Relaxed structures from a DFT study of Nb on Ga's site in GaAl7N8 (Cm)

They can include metastable forms and reference structures, such as a clean host or a free molecule. Learned potentials proposed many of the starting structures, and made any amorphous part.

A periodic cell (Al56Ga7N64Nb, charge +2), relaxed in r2SCAN with forces of up to 0.20 eV/Å left:
128
Lattice="-10.0192 -6.2314 0.0014 10.0192 -6.2314 -0.0014 -0.0004 -6.2314 10.7936" pbc="T T T"
N -1.903 -9.344 0.003
N -6.959 -6.232 0.003
Al -5.002 -6.232 0
N 3.107 -6.232 0.001
Al 5.005 -6.231 -0.001
N -1.903 -3.119 0.003
Al -2.519 -10.856 0.934
N 0.623 -10.859 0.931
Al 2.582 -10.881 0.924
Al -7.438 -7.815 0.926
N -4.415 -7.759 0.924
Al -2.516 -7.781 0.912
N 0.614 -7.814 0.928
Al 2.509 -7.777 0.911
Al 7.5 -7.838 0.933
N 5.632 -7.75 0.92
N -4.415 -4.704 0.923
Al -2.516 -4.682 0.912
Al 2.509 -4.686 0.911
N 5.633 -4.712 0.919
N 0.615 -4.649 0.928
N 0.622 -1.603 0.931
N -1.89 -10.901 2.702
N 3.114 -10.908 2.709
Al 5.021 -10.904 2.714
N -6.905 -7.787 2.71
Al -4.999 -7.789 2.715
N -1.902 -7.794 2.698
Al -0.003 -7.784 2.706
N 3.114 -7.785 2.699
Al 5.01 -7.784 2.706
N 8.129 -7.794 2.7
N -1.902 -4.669 2.698
Al -0.003 -4.679 2.706
N 3.114 -4.679 2.699
Al 5.01 -4.678 2.705
Al -0.006 -14.038 2.768
Al -0.006 -10.888 2.768
Al -2.491 -12.463 3.608
N 0.597 -12.463 3.594
Al 2.507 -12.463 3.603
Al -7.487 -9.355 3.606
N -4.413 -9.352 3.597
Al 7.505 -9.356 3.601
Al -2.514 -9.339 3.602
N 0.634 -9.337 3.561
Al 2.533 -9.34 3.604
N 5.606 -9.342 3.596
N -4.383 -6.231 3.564
Al -2.488 -6.231 3.599
N 0.594 -6.232 3.595
Al 2.5 -6.232 3.594
N 5.641 -6.231 3.557
N 0.634 -3.126 3.561
N -1.895 -12.463 5.399
Al 0.008 -12.463 5.409
N 3.055 -12.463 5.397
Ga 5.008 -12.462 5.399
N -6.905 -9.346 5.401
Al -5 -9.346 5.4
N -1.951 -9.349 5.396
Ga -0.001 -9.348 5.396
N 3.114 -9.348 5.4
Al 5.019 -9.348 5.399
N 8.069 -9.346 5.395
Ga 10.019 -9.346 5.395
N -1.899 -6.231 5.398
Al 0.005 -6.231 5.389
N 3.058 -6.231 5.393
Ga 5.011 -6.231 5.394
Al -2.501 -14.016 6.302
N 0.617 -13.99 6.319
Al 2.513 -14.024 6.301
Al -7.5 -10.9 6.293
N -4.392 -10.872 6.318
Al -2.501 -10.909 6.302
N 0.617 -10.934 6.319
Al 2.513 -10.901 6.301
N 5.628 -10.874 6.322
Al 7.515 -10.907 6.29
N -4.391 -7.82 6.323
Al -2.504 -7.787 6.291
N 0.624 -7.755 6.31
Al 2.519 -7.794 6.292
N 5.628 -7.821 6.316
N 0.624 -4.707 6.31
Al -0.008 -17.088 8.05
Al -0.008 -7.837 8.049
N -1.9 -14.016 8.1
Al -0.001 -14.009 8.09
N 3.112 -14.023 8.098
N -6.905 -10.894 8.094
Al -4.998 -10.897 8.09
N -1.899 -10.911 8.1
Al -0.001 -10.917 8.09
N 3.111 -10.903 8.098
Al 5.008 -10.904 8.093
N 8.127 -10.907 8.096
Al -5.012 -7.79 8.094
N -1.892 -7.788 8.098
N 3.115 -7.801 8.093
Al 5.022 -7.798 8.088
Al 7.489 -12.463 8.933
N 0.636 -6.231 8.936
Al -2.495 -15.571 8.988
N 0.591 -15.579 8.995
Al 2.501 -15.571 8.984
Al -7.42 -12.463 8.96
N -4.437 -12.463 8.995
Al -2.523 -12.463 8.988
N 0.622 -12.463 8.961
Al 2.519 -12.463 8.992
N 5.613 -12.463 8.999
Al -2.495 -9.355 8.988
Al 2.501 -9.355 8.984
N 5.634 -9.352 8.956
N -4.385 -9.343 8.957
N 0.59 -9.346 8.996
N 3.05 -15.569 10.789
Ga 5.009 -15.571 10.784
Al -0.011 -15.514 10.775
Nb -9.954 -12.46 10.787
N -1.967 -12.463 10.789
Ga -0.013 -12.463 10.79
N 8.13 -12.464 10.79
Al -0.011 -9.413 10.776
N 3.049 -9.357 10.789
Ga 5.009 -9.355 10.784

A periodic cell (Al56Ga7N64Nb, atomic moments summing to 1.5 μB), relaxed in r2SCAN:
128
Lattice="-10.0192 -6.2314 0.0014 10.0192 -6.2314 -0.0014 -0.0004 -6.2314 10.7936" pbc="T T T"
N -1.912 -9.335 0.003
Al -0.012 -9.292 0.011
N -7.015 -6.232 0.001
Al -5.053 -6.231 0.002
Al 5.034 -6.231 0.001
Al -0.012 -3.171 0.011
N -1.912 -3.129 0.003
Al -2.48 -10.913 0.903
Al 2.524 -10.853 0.937
Al -7.494 -7.843 0.939
Al -2.522 -7.787 0.907
N 0.618 -7.79 0.924
Al 2.51 -7.775 0.904
N 5.637 -7.758 0.926
Al 7.539 -7.782 0.902
N -4.423 -7.749 0.92
N -4.423 -4.713 0.92
Al -2.522 -4.676 0.907
N 0.618 -4.673 0.925
Al 2.51 -4.689 0.904
N 5.637 -4.704 0.926
N 0.647 -10.719 1.012
N 0.647 -1.744 1.011
Al -5.004 -10.907 2.7
N -1.901 -10.898 2.712
Al -0.011 -10.872 2.745
N 3.121 -10.907 2.718
Al 5.014 -10.907 2.709
N -6.898 -7.788 2.72
Al -5.005 -7.787 2.71
N -1.905 -7.793 2.698
Al 0 -7.787 2.701
N 3.112 -7.786 2.7
Al 5.015 -7.787 2.699
N 8.119 -7.797 2.71
N -1.905 -4.671 2.698
Al 0 -4.676 2.701
N 3.113 -4.677 2.699
Al -0.011 -1.591 2.745
Al -2.492 -12.463 3.598
N 0.588 -12.463 3.594
Al 2.495 -12.463 3.594
Al -7.498 -9.353 3.606
N -4.419 -9.346 3.598
Al -2.519 -9.346 3.595
N 0.626 -9.329 3.584
Al 2.521 -9.342 3.605
N 5.6 -9.348 3.596
Al 7.5 -9.349 3.593
N -4.38 -6.231 3.564
Al -2.486 -6.232 3.601
N 0.589 -6.232 3.596
Al 2.493 -6.232 3.591
N 5.633 -6.231 3.561
N 0.626 -3.135 3.584
N -1.903 -12.463 5.4
Al 0.002 -12.462 5.401
N 3.048 -12.463 5.394
Ga 5.002 -12.462 5.396
N 3.111 -9.352 5.401
N -6.908 -9.342 5.402
Al -5.005 -9.347 5.398
N -1.964 -9.349 5.396
Ga -0.011 -9.349 5.397
Al 5.014 -9.346 5.397
N 8.056 -9.346 5.394
Ga 10.009 -9.345 5.396
N -1.903 -6.231 5.401
Al 0.006 -6.231 5.394
N 3.05 -6.231 5.395
Ga 5.004 -6.231 5.394
Al -2.505 -14.016 6.302
N 0.61 -13.987 6.323
Al 2.506 -14.022 6.305
Al -7.512 -10.895 6.295
N -4.395 -10.873 6.319
Al -2.505 -10.91 6.302
N 0.61 -10.938 6.322
Al 2.506 -10.903 6.305
N 5.619 -10.873 6.318
Al 7.51 -10.909 6.3
N -4.401 -7.82 6.319
Al -2.509 -7.785 6.301
N 0.617 -7.77 6.292
Al 2.507 -7.799 6.294
N 5.624 -7.82 6.318
N 0.617 -4.693 6.292
Al -0.011 -7.807 8.048
Al -0.01 -4.656 8.048
N -1.904 -14.013 8.099
Al -0.002 -14.015 8.099
N 3.111 -14.023 8.097
N -6.895 -10.886 8.087
Al -5.003 -10.895 8.095
N -1.904 -10.913 8.099
Al -0.002 -10.91 8.099
N 3.111 -10.903 8.097
Al 5.013 -10.906 8.098
N 8.119 -10.904 8.089
Al -5.005 -7.788 8.1
N -1.901 -7.79 8.09
N 3.124 -7.809 8.086
Al 5.016 -7.799 8.093
N 0.666 -6.232 8.778
Al -7.475 -12.463 8.929
Al -2.488 -15.58 8.993
N 0.587 -15.583 8.998
Al 2.497 -15.576 8.99
N -4.442 -12.463 9.001
Al -2.529 -12.463 8.994
N 0.624 -12.463 8.958
Al 2.524 -12.463 8.994
N 5.609 -12.463 8.99
Al 7.524 -12.463 9.001
Al 2.497 -9.35 8.99
N -4.38 -9.345 8.956
Al -2.488 -9.346 8.993
N 0.586 -9.343 8.998
N 5.639 -9.349 8.954
N 3.067 -15.562 10.785
Ga 5.016 -15.565 10.789
Nb -9.754 -12.463 10.79
N -1.971 -12.463 10.79
Ga -0.016 -12.463 10.79
N 3.122 -12.463 10.791
N 8.078 -12.463 10.791
N 3.067 -9.365 10.785
Ga 5.016 -9.36 10.788

A periodic cell (Al56Ga7N64Nb, charge -1, atomic moments summing to 2 μB), relaxed in r2SCAN:
128
Lattice="-10.0192 -6.2314 0.0014 10.0192 -6.2314 -0.0014 -0.0004 -6.2314 10.7936" pbc="T T T"
N -1.94 -9.32 0.008
N 7.902 -6.255 0.017
N -6.956 -6.225 0.001
Al -5.03 -6.229 0.005
Ga -0.004 -6.249 0
N 3.117 -6.235 0.002
Al 5.038 -6.232 0.004
N -1.908 -3.127 0.007
Al 0.007 -3.133 0.019
Ga 5.001 -3.11 -0.001
Al -2.513 -10.894 0.897
Al 2.548 -10.874 0.944
Al -7.538 -7.804 0.922
Al -2.514 -7.782 0.909
N 0.601 -7.829 0.904
Al 2.493 -7.79 0.9
N 5.604 -7.774 0.938
Al 7.5 -7.809 0.921
N -4.412 -7.744 0.928
N -4.403 -4.71 0.925
Al -2.505 -4.675 0.907
N 0.613 -4.671 0.925
Al 2.506 -4.682 0.905
N 5.602 -4.688 0.934
N 0.631 -1.694 0.987
N 0.714 -10.73 1.081
N -1.897 -10.899 2.706
N 3.15 -10.909 2.734
N -6.901 -7.785 2.714
Al -5.01 -7.784 2.708
N -1.899 -7.794 2.702
Al 0.007 -7.799 2.688
N 3.1 -7.787 2.705
Al 5 -7.791 2.705
N 8.117 -7.797 2.713
Al -4.986 -4.677 2.716
N -1.902 -4.669 2.702
Al 0.005 -4.674 2.705
N 3.102 -4.675 2.707
Al 5.001 -4.67 2.703
Al 0.003 -1.579 2.713
Al 0.008 -10.882 2.759
Al -2.493 -12.463 3.592
N 0.593 -12.468 3.613
Al 2.498 -12.463 3.595
Al -7.51 -9.346 3.606
N -4.42 -9.345 3.601
Al -2.516 -9.347 3.592
N 0.628 -9.33 3.596
Al 2.52 -9.348 3.606
N 5.608 -9.344 3.602
Al 7.51 -9.345 3.599
N -4.368 -6.235 3.567
Al -2.474 -6.235 3.602
N 0.584 -6.235 3.602
Al 2.484 -6.231 3.596
N 5.625 -6.229 3.56
N 0.618 -3.129 3.589
N -1.902 -12.459 5.397
Al 0.005 -12.466 5.402
N 3.054 -12.463 5.397
N 3.115 -9.351 5.402
Ga 10.014 -9.356 5.415
N -6.911 -9.345 5.406
Al -5.007 -9.346 5.401
N -1.961 -9.346 5.397
Ga -0.008 -9.349 5.399
Al 5.017 -9.345 5.398
N 8.058 -9.343 5.395
Ga -5.013 -6.232 5.397
N -1.901 -6.231 5.402
Al 0.009 -6.221 5.414
N 3.047 -6.228 5.399
Ga 5.002 -6.228 5.398
Al -2.497 -14.015 6.302
N 0.612 -13.982 6.318
Al 2.505 -14.022 6.306
Al -7.53 -10.897 6.315
N -4.389 -10.871 6.319
Al -2.5 -10.907 6.301
N 0.612 -10.939 6.323
Al 2.508 -10.903 6.305
N 5.617 -10.872 6.313
Al 7.514 -10.904 6.298
N -4.393 -7.821 6.32
Al -2.5 -7.782 6.306
N 0.62 -7.777 6.287
Al 2.509 -7.798 6.3
N 5.631 -7.817 6.316
N 0.601 -4.692 6.339
Al -4.989 -14.032 8.095
N -1.898 -14.009 8.097
Al 0.009 -14.005 8.095
N 3.123 -14.019 8.092
N -6.878 -10.887 8.093
Al -4.993 -10.893 8.097
N -1.899 -10.909 8.097
Al 0.004 -10.912 8.102
N 3.111 -10.9 8.095
Al 5.012 -10.902 8.096
N 8.09 -10.896 8.075
Al -5.005 -7.786 8.098
N -1.889 -7.782 8.097
Al 0.015 -7.819 8.051
N 3.148 -7.818 8.081
Al -0.015 -17.144 8.171
N 0.736 -6.291 8.75
Al -7.449 -12.474 8.947
Al -2.487 -15.58 8.997
Al 2.504 -15.571 8.986
N 0.624 -15.529 8.966
N -4.425 -12.461 8.998
Al -2.516 -12.461 8.995
N 0.63 -12.455 8.958
Al 2.53 -12.463 8.995
N 5.59 -12.462 8.98
Al 7.504 -12.444 8.994
N 0.59 -9.359 8.993
N -4.369 -9.34 8.956
Al -2.476 -9.339 8.998
Al 2.498 -9.347 8.991
N 5.637 -9.348 8.957
Nb 0.008 -18.533 10.697
Al -0.015 -15.643 10.766
N 3.072 -15.571 10.784
N -1.964 -12.459 10.791
N 3.053 -9.35 10.788
Ga -5.01 -9.343 10.79

A periodic cell (Al56Ga7N64Nb, charge +1, atomic moments summing to 0.8 μB), relaxed in r2SCAN:
128
Lattice="-10.0192 -6.2314 0.0014 10.0192 -6.2314 -0.0014 -0.0004 -6.2314 10.7936" pbc="T T T"
N -1.91 -9.338 0.004
Nb -9.864 -6.214 0.044
N -6.996 -6.231 0.005
Al -5.031 -6.23 0.001
Al 5.015 -6.23 0.001
N 8.103 -6.224 0.018
N -1.911 -3.12 0.003
Al -2.51 -10.883 0.925
Al 2.558 -10.861 0.93
Al -7.465 -7.834 0.931
N -4.423 -7.752 0.921
Al -2.522 -7.783 0.911
N 0.614 -7.796 0.926
Al 2.508 -7.772 0.907
N 5.632 -7.753 0.923
Al 7.515 -7.802 0.923
N -4.424 -4.708 0.921
Al -2.522 -4.675 0.91
N 0.615 -4.665 0.925
Al 2.508 -4.689 0.906
N 5.63 -4.707 0.923
N 0.633 -1.691 0.941
N 0.623 -10.768 0.957
Al -5.007 -10.907 2.705
N -1.892 -10.895 2.709
N 3.111 -10.904 2.711
Al 5.014 -10.905 2.71
N -6.907 -7.789 2.712
Al -5.005 -7.787 2.711
N -1.906 -7.791 2.7
Al -0.004 -7.78 2.703
N 3.113 -7.784 2.698
Al 5.012 -7.785 2.702
N 8.13 -7.797 2.706
N -1.906 -4.67 2.699
Al -0.003 -4.681 2.701
N 3.114 -4.679 2.697
Al -0.002 -1.589 2.744
Al -0.007 -10.873 2.759
Al -2.49 -12.462 3.601
N 0.593 -12.464 3.581
Al 2.502 -12.463 3.597
Al -7.492 -9.358 3.606
Al 7.501 -9.352 3.598
N -4.419 -9.346 3.598
Al -2.52 -9.339 3.601
N 0.63 -9.329 3.571
Al 2.526 -9.335 3.605
N 5.601 -9.346 3.596
N -4.387 -6.23 3.564
Al -2.491 -6.23 3.603
N 0.59 -6.23 3.597
Al 2.495 -6.231 3.592
N 5.639 -6.231 3.557
N 0.631 -3.132 3.568
N -1.9 -12.463 5.397
Al 0.003 -12.464 5.399
N 3.049 -12.463 5.393
Ga 5.004 -12.462 5.399
N 3.111 -9.351 5.399
N -6.909 -9.344 5.401
Al -5.004 -9.347 5.401
N -1.959 -9.344 5.398
Ga -0.008 -9.346 5.4
Al 5.016 -9.346 5.399
N 8.061 -9.349 5.395
Ga 10.013 -9.348 5.396
N -1.901 -6.231 5.403
Al 0.005 -6.232 5.393
N 3.054 -6.232 5.393
Ga 5.008 -6.231 5.393
Al -2.503 -14.017 6.301
N 0.614 -13.989 6.315
Al 2.509 -14.023 6.303
Al -7.505 -10.898 6.294
N -4.395 -10.873 6.319
Al -2.504 -10.909 6.301
N 0.613 -10.938 6.315
Al 2.509 -10.904 6.303
N 5.623 -10.872 6.321
Al 7.513 -10.909 6.301
N -4.398 -7.82 6.322
Al -2.508 -7.783 6.304
N 0.621 -7.761 6.305
Al 2.514 -7.797 6.293
N 5.626 -7.82 6.317
N 0.621 -4.703 6.306
N -1.904 -14.016 8.098
Al -0.003 -14.013 8.089
N 3.112 -14.022 8.097
Al 5.012 -14.019 8.098
N -6.901 -10.89 8.091
Al -5.002 -10.896 8.092
N -1.905 -10.91 8.098
Al -0.004 -10.916 8.089
N 3.112 -10.906 8.096
Al 5.012 -10.906 8.098
N 8.129 -10.91 8.099
N -1.895 -7.783 8.103
Al -0.006 -7.814 8.057
N 3.12 -7.806 8.089
Al 5.018 -7.799 8.09
Al -0.001 -4.658 8.06
Al -7.45 -12.464 8.942
N 0.665 -6.242 8.878
Al -2.491 -15.577 8.989
N 0.591 -15.581 8.992
Al 2.502 -15.571 8.985
N -4.441 -12.463 9
Al -2.526 -12.463 8.99
N 0.621 -12.465 8.955
Al 2.519 -12.463 8.991
N 5.612 -12.462 8.998
Al 7.513 -12.459 8.988
N 0.59 -9.35 8.99
Al 2.501 -9.356 8.984
N 5.638 -9.35 8.954
N -4.384 -9.345 8.957
Al -2.493 -9.349 8.99
N 3.056 -15.564 10.788
Ga 5.013 -15.566 10.786
Al -0.016 -15.498 10.778
N -1.974 -12.461 10.791
Ga -0.019 -12.461 10.786
N 3.111 -12.463 10.791
Al -0.016 -9.421 10.779
N 3.059 -9.363 10.786
Ga 5.013 -9.356 10.784

A periodic cell (Al28Ga3N32Nb, charge -1, atomic moments summing to 2 μB), relaxed in r2SCAN with forces of up to 0.12 eV/Å left:
64
Lattice="-5.0094 -6.2314 -5.3961 5.0094 -6.2314 5.3961 -5.0098 -6.2314 5.3975" pbc="T T T"
Al -5.041 -7.741 -2.714
N -4.411 -9.339 -1.825
Al -2.525 -9.343 -1.793
Al -2.531 -6.232 -1.788
N -4.412 -6.231 -1.73
N -7.008 -12.463 0.016
Al -5.037 -12.463 0.005
N -6.96 -9.329 -0.005
Ga -5.021 -9.346 -0.01
N -1.93 -9.342 0.01
Al -0.025 -9.289 0.005
N -1.981 -6.231 0.017
Ga -0.036 -6.231 0.002
Al -0.026 -3.173 0.005
N -1.931 -3.12 0.009
Nb -9.876 -12.462 0.143
Al -7.503 -10.851 0.944
N -4.433 -10.936 0.931
Al -2.518 -10.922 0.906
N -4.418 -7.776 0.922
Al -2.533 -7.795 0.917
N 0.595 -7.781 0.918
Al -2.532 -4.667 0.918
N 0.595 -4.682 0.917
N 0.683 -10.63 1.012
N 0.682 -1.832 1.012
N -6.903 -14.015 2.732
Al -5.014 -14.018 2.71
N -1.945 -14.031 2.715
Al -0.031 -10.953 2.682
N -6.904 -10.911 2.733
Al -5.015 -10.907 2.71
N -1.944 -10.894 2.716
Al -5.042 -7.794 2.688
N -1.909 -7.802 2.704
Al -0.012 -7.807 2.699
N -1.909 -4.66 2.704
Al -0.012 -4.655 2.699
N -4.382 -6.231 3.409
N -4.44 -15.579 3.601
Al -2.531 -15.581 3.603
N -4.401 -12.462 3.568
Al -2.505 -12.463 3.601
N 0.598 -9.355 3.571
Al 2.484 -9.35 3.603
N -4.441 -9.347 3.602
Al -2.532 -9.343 3.602
Al -2.52 -6.231 3.561
N 0.542 -6.231 3.591
Al 2.46 -6.231 3.595
N -1.915 -12.462 5.407
Al -0.008 -12.463 5.43
N -1.952 -9.365 5.391
Ga -0.012 -9.348 5.386
N 2.955 -6.231 5.375
Al -2.527 -14.014 6.298
Al -2.527 -10.91 6.299
N 0.592 -10.917 6.318
Al -2.494 -7.843 6.34
N 0.576 -7.759 6.327
Al 2.492 -7.771 6.302
N -1.935 -14.023 8.093
N -1.935 -10.902 8.094
Al -0.033 -10.9 8.084

A periodic cell (Al28Ga3N32Nb, charge +2), relaxed in HSE06:
64
Lattice="-5.0094 -6.2314 -5.3961 5.0094 -6.2314 5.3961 -5.0098 -6.2314 5.3975" pbc="T T T"
Al -5.019 -7.803 -2.635
N -4.38 -9.354 -1.836
Al -2.487 -9.347 -1.802
N -4.414 -6.229 -1.811
Al -2.504 -6.23 -1.803
Al -2.486 -3.113 -1.803
N -6.958 -12.461 0.003
Al -5.012 -12.461 0.001
N -6.962 -9.342 -0.003
Ga -5.009 -9.346 -0.009
N -1.9 -9.348 0.001
Al -5.004 -6.23 -0.001
N -1.951 -6.23 -0.006
Ga -0.004 -6.229 -0.003
N -1.9 -3.112 0.001
Al -7.443 -10.88 0.92
N -4.401 -10.937 0.917
Al -2.524 -10.855 0.931
N 0.614 -10.864 0.919
N -4.391 -7.759 0.908
Al -2.498 -7.783 0.897
N 0.619 -7.811 0.924
Al -2.498 -4.677 0.897
N 0.619 -4.648 0.924
N 0.614 -1.596 0.92
N -6.905 -14.018 2.704
Al -5.001 -14.008 2.706
N -1.896 -14.024 2.7
N -6.905 -10.904 2.704
Al -5.001 -10.915 2.706
N -1.896 -10.898 2.7
Al -5.02 -7.834 2.654
N -1.899 -7.794 2.696
Al 0.005 -7.791 2.697
N -1.899 -4.666 2.696
Al 0.005 -4.669 2.697
Al -0.01 -10.888 2.76
Al 2.475 -6.229 3.539
N -4.416 -15.579 3.595
Al -2.51 -15.581 3.593
N -4.383 -12.461 3.563
Al -2.491 -12.461 3.602
N -4.416 -9.343 3.595
Al -2.51 -9.341 3.594
N 0.629 -9.337 3.56
N -4.385 -6.229 3.551
Al -2.421 -6.23 3.565
N 0.589 -6.23 3.602
Al -5.018 -15.513 5.377
N -1.897 -12.461 5.395
Al -5.018 -9.409 5.376
N -1.953 -9.349 5.393
Ga 0 -9.345 5.387
Nb -4.958 -6.232 5.394
N 3.117 -6.229 5.395
Al -2.498 -14.008 6.292
Al -2.498 -10.914 6.292
N 0.618 -10.932 6.303
Al -2.434 -7.81 6.316
N 0.609 -7.753 6.313
Al 2.486 -7.836 6.327
Al -0.01 -10.857 8.049
N -1.896 -14.013 8.096
N -1.896 -10.909 8.096

A periodic cell (Al28Ga3N32Nb, charge +1, net moment 1 μB), relaxed in HSE06:
64
Lattice="-5.0094 -6.2314 -5.3961 5.0094 -6.2314 5.3961 -5.0098 -6.2314 5.3975" pbc="T T T"
Al -5.016 -7.817 -2.659
N -4.378 -9.361 -1.833
Al -2.485 -9.353 -1.8
N -4.417 -6.231 -1.826
Al -2.509 -6.23 -1.807
Al -2.486 -3.107 -1.798
N -6.994 -12.461 0.006
Al -5.023 -12.462 0.002
N -1.924 -12.456 0.013
Nb -9.87 -12.447 0.046
N -6.96 -9.335 -0.005
Ga -5.009 -9.348 -0.01
N -1.908 -9.345 0.002
Al -5.001 -6.232 -0.009
N -1.958 -6.229 -0.007
Ga -0.008 -6.229 -0.009
N -1.908 -3.111 0.003
Al -7.464 -10.864 0.928
N -4.41 -10.937 0.917
Al -2.517 -10.888 0.918
N 0.619 -10.777 0.949
N -4.395 -7.763 0.898
Al -2.503 -7.787 0.898
N 0.618 -7.797 0.918
Al -2.502 -4.67 0.898
N 0.619 -4.663 0.918
N 0.63 -1.679 0.936
N -6.902 -14.02 2.71
Al -5 -14.014 2.702
N -1.898 -14.028 2.702
N -6.903 -10.903 2.71
Al -5.001 -10.911 2.703
N -1.901 -10.895 2.704
Al -5.018 -7.808 2.66
N -1.888 -7.799 2.691
Al 0.011 -7.786 2.696
N -1.889 -4.662 2.691
Al 0.011 -4.675 2.695
Al -0.011 -10.873 2.751
N -4.355 -6.24 3.485
Al -2.449 -6.231 3.548
N -4.419 -15.584 3.591
Al -2.512 -15.583 3.591
N -4.382 -12.463 3.558
Al -2.487 -12.462 3.597
N -4.42 -9.344 3.59
Al -2.514 -9.34 3.592
N 0.631 -9.329 3.568
N 0.585 -6.23 3.605
Al 2.497 -6.227 3.59
Al -5.024 -15.506 5.379
N -1.893 -12.462 5.392
Al -5.023 -9.411 5.38
N -1.947 -9.357 5.391
Ga 0.002 -9.344 5.391
Al -2.499 -14.004 6.296
Al -2.498 -10.918 6.295
N 0.616 -10.932 6.296
Al -2.458 -7.828 6.324
N 0.602 -7.754 6.314
Al 2.498 -7.797 6.314
N -1.902 -14.011 8.096
N -1.898 -10.911 8.095
Al -0.006 -10.892 8.059

A periodic cell (Al28Ga3N32Nb, net moment 2 μB), relaxed in HSE06 with forces of up to 0.14 eV/Å left:
64
Lattice="-5.0094 -6.2314 -5.3961 5.0094 -6.2314 5.3961 -5.0098 -6.2314 5.3975" pbc="T T T"
Al -5.024 -7.823 -2.657
N -4.378 -9.369 -1.819
Al -2.485 -9.353 -1.796
N -4.42 -6.23 -1.819
Al -2.513 -6.23 -1.809
Al -2.485 -3.107 -1.796
N -7.02 -12.461 0.002
Al -5.036 -12.461 0.007
Ga -5.009 -9.359 -0.005
N -6.955 -9.333 -0.008
N -1.909 -9.348 0.003
Al -0.012 -9.3 0.007
Al -5.002 -6.23 -0.011
N -1.966 -6.23 -0.004
Ga -0.014 -6.23 -0.008
Al -0.012 -3.159 0.006
N -1.909 -3.112 0.003
Al -7.492 -10.853 0.939
N -4.409 -10.941 0.927
Al -2.495 -10.914 0.9
N -4.394 -7.77 0.886
Al -2.504 -7.796 0.897
N 0.617 -7.79 0.914
Al -2.505 -4.663 0.897
N 0.617 -4.669 0.915
N 0.646 -10.727 1.005
N 0.646 -1.732 1.005
Al -5.024 -7.803 2.648
N -6.894 -14.019 2.719
Al -4.998 -14.018 2.709
N -1.91 -14.028 2.707
N -6.894 -10.903 2.72
Al -4.998 -10.905 2.709
N -1.91 -10.894 2.707
Al -0.014 -10.868 2.739
N -1.883 -7.803 2.686
Al 0.014 -7.785 2.695
N -1.883 -4.656 2.686
Al 0.014 -4.675 2.695
N -4.347 -6.23 3.38
Al -2.464 -6.23 3.53
N -4.421 -15.59 3.6
Al -2.516 -15.585 3.591
N -4.381 -12.461 3.561
Al -2.485 -12.461 3.595
N -4.421 -9.333 3.6
Al -2.515 -9.337 3.591
N 0.632 -9.322 3.577
N 0.579 -6.23 3.607
Al 2.503 -6.23 3.607
N -1.895 -12.461 5.392
N -1.946 -9.358 5.388
Ga 0 -9.332 5.392
Nb -4.746 -6.23 5.391
N 3.054 -6.229 5.396
Al -2.502 -14.005 6.292
Al -2.502 -10.917 6.292
N 0.615 -10.922 6.282
Al -2.483 -7.837 6.334
Al 2.514 -7.776 6.296
N 0.6 -7.75 6.323
Al -0.015 -10.888 8.044
N -1.909 -14.015 8.088
N -1.91 -10.907 8.088

A periodic cell (Al28Ga3N32Nb, charge -1, net moment 3 μB), relaxed in HSE06 with forces of up to 0.12 eV/Å left:
64
Lattice="-5.0094 -6.2314 -5.3961 5.0094 -6.2314 5.3961 -5.0098 -6.2314 5.3975" pbc="T T T"
Al -5.006 -7.795 -2.693
N -4.391 -9.356 -1.836
Al -2.499 -9.34 -1.811
N -4.425 -6.222 -1.789
Al -2.522 -6.219 -1.802
Al -2.491 -3.097 -1.789
N -6.961 -12.445 -0.008
N -6.957 -9.33 -0.013
Ga -5.018 -9.347 -0.022
N -1.938 -9.325 -0.007
N -1.974 -6.216 0
Ga -0.019 -6.238 -0.012
N -1.914 -3.106 0.008
Al -0.003 -3.116 0.01
Al -7.476 -10.867 0.938
N -4.429 -10.92 0.928
Al -2.523 -10.889 0.885
N -4.403 -7.768 0.874
Al -2.51 -7.784 0.892
N 0.6 -7.818 0.888
Al -2.527 -4.656 0.907
N 0.602 -4.66 0.894
N 0.633 -1.677 0.977
N 0.702 -10.727 1.07
Al -5.01 -7.814 2.637
N -6.913 -13.999 2.708
Al -5.016 -13.998 2.701
N -1.898 -14.012 2.698
N -6.89 -10.894 2.733
Al -5.005 -10.897 2.712
N -1.902 -10.89 2.692
N -1.877 -7.809 2.674
Al 0.01 -7.797 2.671
Al 0.005 -4.661 2.674
N -1.886 -4.648 2.686
Al 0.006 -10.865 2.757
N -4.292 -6.281 3.344
Al -2.446 -6.235 3.541
Al -2.51 -15.565 3.583
N -4.393 -15.527 3.566
Al -2.487 -12.455 3.585
N -4.383 -12.448 3.555
N -4.421 -9.339 3.592
Al -2.518 -9.333 3.58
N 0.627 -9.311 3.601
N 0.557 -6.226 3.57
Al 2.47 -6.207 3.581
Nb -5.003 -18.532 5.286
Al -5.027 -15.633 5.363
N -1.912 -12.454 5.388
Al -0.005 -12.447 5.409
N -1.967 -9.337 5.378
Ga -0.023 -9.332 5.415
Al 0 -6.222 5.388
N 2.889 -6.244 5.396
Al -2.522 -14.01 6.283
Al -2.518 -10.898 6.278
N 0.59 -10.912 6.319
Al -2.524 -7.79 6.308
Al 2.475 -7.794 6.309
N 0.576 -7.747 6.323
N -1.909 -14.005 8.087
N -1.942 -10.89 8.063
Al -0.024 -10.899 8.152
